DFT results

ordered HgSe0.5S0.5 (C2/m); DFT (r2SCAN); electron band mass: 0.50 m0